Computed values

compound; space group; case; method; remark; result
polar orthorhombic (Pca21) ZrO2 with Ge on 6.25% of the cation sites; -; (111) film at 0% biaxial strain, one quasi-random Zr30Ge2O64 cell, lowest unconstrained path found for polarization reversal in 32 formula units; HSE06 on r2SCAN+rVV10 geometries; -; calculated energy band gap (at the transition state) 5.59 eV
I-adsorbed Pt(111) (θ = 11.2 I/nm², initially adsorbate-free surface); -; removal of one surface atom as PtI4(g), simulation cell with a 0.80 nm² cross-section parallel to the surface; r2SCAN+rVV10; "not checked against measurements; a rebuilt layer, which a real surface needn't reach; an upper bound"; lowest-energy removal cost among the sites examined, any ligands taken off the surface 2.75 eV
otherwise bare GaN(10-10); -; reaction CH3* + H* → CH4(g) (recombinative desorption) at two bonded surface atoms (Ga-CH3 and N-H), cell cross-section 1.32 nm² parallel to the surface; transition-state theory on ωB97M-V//r2SCAN+rVV10; r2SCAN+rVV10 missed its lab check on barriers; "log k (base 10, s⁻¹), 700 °C -0.1; log k (base 10, s⁻¹), 900 °C 2.1; log k (base 10, s⁻¹), 1100 °C 3.7"
an O vacancy near the interface of orthorhombic Hf0.5Zr0.5O2(100) on amorphous Al2O3; -; 0.0 Å into the amorphous Al2O3 from interface 1, total charge 0, reaction: among the atoms of the O vacancy + H2, a step that breaks Al-H and Al-H and forms Zr-H and Hf-H; r2SCAN+rVV10; "one path at one site in one model; the products have a lower arrangement; not checked against measurements"; reaction energy ΔE_r (E_FS − E_IS) 0.12 eV
gaseous Co(guan)2; -; guan: N,N'-diisopropyl-2-dimethylamidoguanidinato; PBE0-D3(BJ); a ground state's spin is unsure; "dipole moment of the molecule, μ 0.12 D; HOMO energy, E_HOMO -5.42 eV; calculated HOMO-LUMO separation 5.17 eV; zero-point energy (ZPE) 1520.8 kJ/mol; standard molar entropy S°_m(298 K) 838 J/(mol K); harmonic frequency of the strongest IR band 1528 cm⁻¹"
dissociation of adsorbed CH3C(O)CHCHCHCH into adsorbed CH3C(O)CHCHCHC and H on Rh(211); -; -; harmonic transition-state theory on r2SCAN+rVV10//rev-vdW-DF2; "the same calculation in rev-vdW-DF2 missed its lab check on barriers; the slab's lower magnetic state isn't used"; "log10 of the rate constant of the forward reaction in s⁻¹ at 200 °C 12.7; log10 of the rate constant of the forward reaction in s⁻¹ at 300 °C 12.7; log10 of the rate constant of the forward reaction in s⁻¹ at 400 °C 12.8; log10 of the reverse rate coefficient in s⁻¹ per surface site at 300 °C, for unit coverages of the reacting species 5.6"
the gas-phase dissociation IrCl3Br⁻ → IrCl2Br⁻ + Cl; -; -; ωB97M-V//ωB97X-D3(BJ); "not checked against measurements; a ground state's spin is unsure"; dissociation energy D_0 3.31 eV
H-terminated Si(100)-(2×1), one H per dimer atom; -; etch step (*Si)2(*SiH)Si(OH) + H2O(g) + H2O(g) → (*Si)(*SiH)Si(OH)2 + *SiH + H2O(g) (H2O breaking the Si-Si back bond, with a second H2O as the proton's relay), simulation cell with a 1.18 nm² cross-section parallel to the surface; r2SCAN+rVV10; -; "equilibrium length of the newly formed Si-O bond in the optimized product structure 1.65 Å; equilibrium length of the newly formed Si-H bond in the optimized product structure 1.49 Å"
clean Si(001)-2×1 with a single As atom immediately beneath the site; -; reaction GeH4(g) → GeH3* + H* (dissociative adsorption) at the two atoms of one dimer (bare Si and bare Si), cell cross-section 2.36 nm² parallel to the surface; transition-state theory on rev-vdW-DF2//r2SCAN+rVV10; r2SCAN+rVV10 missed its lab check on barriers; "log10 of the reaction rate per free site in s⁻¹ from the gas at 1 Torr and 400 °C 2.0; log10 of the reaction rate per free site in s⁻¹ from the gas at 1 Torr and 600 °C 2.3; log10 of the reaction rate per free site in s⁻¹ from the gas at 1 Torr and 800 °C 2.5; log10 of the reaction rate per free site in s⁻¹ from the gas at 1 Torr and 1000 °C 2.6; log10 of the surface reaction rate constant in s⁻¹, starting from the adsorbed state, at 400 °C 9.2; log10 of the surface reaction rate constant in s⁻¹, starting from the adsorbed state, at 600 °C 9.9"
a-Al2O3 (7.2 OH/nm²); -; "reaction Mo(CO)6 → Mo(CO)5* + CO at a full inhibitor layer of hexanethiol (bound by HexSH + OH* → C6H13S* + H2O; 4.5 per nm²), 1.11 nm² supercell, gas pressure 10 Pa"; transition-state theory on ωB97M-V//r2SCAN+rVV10; "not checked against measurements; from a constrained structure, not a true saddle; one patch of a glass that a learned potential made; the slab has a lower form; with estimated vibrations"; log10 of the surface reaction rate constant relative to the adsorbed state, k in s⁻¹, T = 250 °C -36.9
the aqueous cleavage of the Ge-H bond of Ge(GeH3)2(OH)-H (a cluster model of germanium) by F⁻; -; 3 further explicit waters, etchant at 1 mol/L, direct path with no adduct; ωB97M-V/SMD//B3LYP-D4; this method missed its lab check; "ΔE_el(separated reactants → reactant complex) -42.5 kJ/mol; electronic energy of the intermediate (bond cleaved, new group on the center) relative to the separated reactants 81.3 kJ/mol; electronic energy of the second saddle point (H transfer) relative to the separated-reactant asymptote 89.2 kJ/mol; relative electronic energy of the product complex (separated reactants set to zero) 5.4 kJ/mol"
rhombohedral Sb2Te3; R-3m; Cl on Te's site, on the 3a site with 6 Sb neighbours at a mean 3.17 Å; DFT-HSE06; this method missed its lab check; "max. stable charge state q 1 e; lowest stable charge state 0.00 e"
B4 ZnO; -; copper-vacancy pair (Cu(Zn)–V(Zn)), charge +1, spin 2, about C1 symmetry, nucleus: O with 3 Zn at 2.01 Å, 5.11 Å from the atom with the most spin; PBEsol on HSE06 geometries; "the ground state is unsure; sensitive to the k-mesh"; "a_iso(¹⁷O) -4.65 MHz; uniaxial hyperfine constant b of the oxygen-17 nucleus (A∥ = a + 2b) -13.8 MHz; electric quadrupole interaction constant eQV_zz/h of O-17 -2.71 MHz; Voronoi spin population of the atom 0.416 electrons"
the gas-phase dissociation GaMe(OMe)2⁺ (rearranged) → GaMe(OMe)⁺ + OCH3; -; -; ωB97M-V//ωB97X-D3(BJ); not checked against measurements; dissociation energy D_0 1.83 eV
transition state for C diffusion into Mo(110); -; C areal density 1.8 nm⁻², path endpoints: lowest-energy subsurface sites ≤ 2.15 Å and 2.15–4.3 Å deep; rev-vdW-DF2; -; "maximal displacement magnitude among host atoms 0.38 Å; energy penalty for host lattice deformation 1.85 eV"
TS(Si(OCH3)4 + Si2H6 → CH3OSi(OCH3)(SiH3)OCH3 + SiH3OCH3, gas-phase silylation); -; on the S = 0 spin surface; ωB97X-D3(BJ); -; "length of the Si-O bond being cleaved 1.76 Å; Mayer bond order (MBO) of the Si–O bond being broken 0.74; Si···Si distance (breaking bond) 2.61 Å; Si-Si Mayer bond order (breaking bond) 0.61; silicon–silicon separation in the developing bond 2.72 Å; Si-Si Mayer bond order (forming bond) 0.40"